Computed values

At the PET-OMat-S (machine-learned potential) level, hexagonal sodium silver gold telluride (Na2AgAuTe2) (P-6m2) shows a C44 of 4.97 GPa, a Poisson's ratio νH in the Hill approximation of 0.328, a longitudinal wave velocity of the polycrystalline aggregate of 2.682 km s⁻¹, a S-wave velocity of the polycrystalline material of 1.358 km s⁻¹ and a θD from the mean sound velocity of 150.0 K.
According to PET-OMat-S (machine-learned potential), rhombohedral magnesium lanthanum tantalum oxide (MgLa2TaO6) (R-3) has a C44 of 62.23 GPa, a Poisson's ratio νH in the Hill approximation of 0.296, a longitudinal wave velocity of the polycrystalline aggregate of 5.737 km s⁻¹, a S-wave velocity of the polycrystalline material of 3.090 km s⁻¹ and a θD from the mean sound velocity of 437.4 K.
At the EAM (force field) level, trigonal Co-Ag-Cu compound Co3Ag4Cu5 (P3m1) shows a C44 of 31.81 GPa, a Poisson's ratio νH in the Hill approximation of 0.371, a longitudinal wave velocity of the polycrystalline aggregate of 4.298 km s⁻¹, a S-wave velocity of the polycrystalline material of 1.943 km s⁻¹ and a θD from the mean sound velocity of 272.4 K.
According to DFT-r2SCAN, cubic beryllium iron silicide (Be4FeSi) (F-43m) has a C44 of 159.0 GPa, a Poisson's ratio νH in the Hill approximation of 0.142, a longitudinal wave velocity of the polycrystalline aggregate of 10.15 km s⁻¹, a S-wave velocity of the polycrystalline material of 6.553 km s⁻¹ and a θD from the mean sound velocity of 1063 K.
At the DFT-r2SCAN level, rock salt thorium mononitride shows a C44 of 78.92 GPa, a Poisson's ratio νH in the Hill approximation of 0.289, a longitudinal wave velocity of the polycrystalline aggregate of 5.108 km s⁻¹, a S-wave velocity of the polycrystalline material of 2.784 km s⁻¹ and a θD from the mean sound velocity of 357.7 K. When it is measured, the Debye temperature is 284 K (calorimetric).
According to MACE-MPA-0 (machine-learned potential), tetragonal Lu-Ru-Pt compound Lu3Ru2Pt (P4/mmm) has a C44 of 39.10 GPa, a Poisson's ratio νH in the Hill approximation of 0.318, a longitudinal wave velocity of the polycrystalline aggregate of 3.765 km s⁻¹, a S-wave velocity of the polycrystalline material of 1.946 km s⁻¹ and a θD from the mean sound velocity of 244.0 K.
At the PET-OMat-S (machine-learned potential) level, HfTa2CrC3 (R3m) shows a C44 of 84.85 GPa, a Poisson's ratio νH in the Hill approximation of 0.265, a longitudinal wave velocity of the polycrystalline aggregate of 5.369 km s⁻¹, a S-wave velocity of the polycrystalline material of 3.037 km s⁻¹ and a θD from the mean sound velocity of 438.2 K.
At the PET-OMat-S (machine-learned potential) level, CaCuZnGe2 (I-4m2) shows a C44 of 38.44 GPa, a Poisson's ratio νH in the Hill approximation of 0.268, a longitudinal wave velocity of the polycrystalline aggregate of 4.596 km s⁻¹, a S-wave velocity of the polycrystalline material of 2.589 km s⁻¹ and a θD from the mean sound velocity of 324.2 K.
At the PET-OMat-S (machine-learned potential) level, trigonal potassium yttrium zinc chloride (KYZnCl6) (P312) shows a C44 of 5.57 GPa, a Poisson's ratio νH in the Hill approximation of 0.323, a longitudinal wave velocity of the polycrystalline aggregate of 3.120 km s⁻¹, a S-wave velocity of the polycrystalline material of 1.595 km s⁻¹ and a θD from the mean sound velocity of 170.6 K.
At the PET-OMat-S (machine-learned potential) level, trigonal strontium arsenide (P-3m1) (remark: doubtful: it relaxed to a cell whose proportions differ from the given one's by over 8%) shows a C44 of 26.20 GPa, a Poisson's ratio νH in the Hill approximation of 0.295, a longitudinal wave velocity of the polycrystalline aggregate of 3.341 km s⁻¹, a S-wave velocity of the polycrystalline material of 1.803 km s⁻¹ and a θD from the mean sound velocity of 184.4 K.
At the PET-MAD-S 1.6 (machine-learned potential) level, BaZnCd6 (P4/mmm) shows a C44 of 8.67 GPa, a Poisson's ratio νH in the Hill approximation of 0.373, a longitudinal wave velocity of the polycrystalline aggregate of 2.807 km s⁻¹, a S-wave velocity of the polycrystalline material of 1.264 km s⁻¹ and a θD from the mean sound velocity of 144.0 K.
At the MACE-MPA-0 (machine-learned potential) level, rhombohedral Co-Ga-Sn compound Co4Ga3Sn (R-3m) shows a C44 of 49.33 GPa, a Poisson's ratio νH in the Hill approximation of 0.357, a longitudinal wave velocity of the polycrystalline aggregate of 5.029 km s⁻¹, a S-wave velocity of the polycrystalline material of 2.372 km s⁻¹ and a θD from the mean sound velocity of 340.0 K.